Calculated properties

Crystal; Space group; Case; Functional; Result; observed
rhombohedral germanium monoarsenide; R-3; -; r²SCAN; "density 3.25 g/cm³; energy above competing phases 27 meV/atom; cohesive energy 3.41 eV/atom"; GeAs (tetragonal high-pressure phase (distorted NaCl), quenched, I4mm): density = 6.1 g/cm³ (X-ray density)
tetragonal Mo3Si4; I4/mmm; -; r²SCAN; bulk modulus 227 GPa; -
orthorhombic La3GeTe2; Fddd; (103) surface; r2SCAN+rVV10; surface energy 0.69 J/m²; -
Co2TeO6; P-31m; -; r2SCAN+U+rVV10; net moment 0.00 μB per atom; -
β-mercury(II) chromate; -; -; r²SCAN; bulk modulus 49 GPa; -
rhombohedral Ti7C6; R-3m; (0001) surface; r²SCAN; surface energy 1.60 J/m²; -
Ni14Pd2B; I4/mmm; (111) surface; r²SCAN; surface energy 1.97 J/m²; -
orthorhombic Y2Te3O12; Pbcn; (011) surface; r²SCAN; surface energy 0.69 J/m²; -